Calculated properties

Task: estimate the DFT-r2SCAN result for scandium bismuth telluride (Sc₄BiTe₄) (C2/m).
Answer: calculated bandgap energy 0.00 eV